DFT results

formula  space group  functional  result
hexagonal W4VMnSe12 (0001) surface  P-6  r2SCAN+rVV10  surface energy γ 0.19 J m-2
monoclinic Nb3VO22S4 (001) surface  P2  r2SCAN+rVV10  electron affinity at the semilocal level 7.91 eV; ionisation potential from a semi-local functional 9.60 eV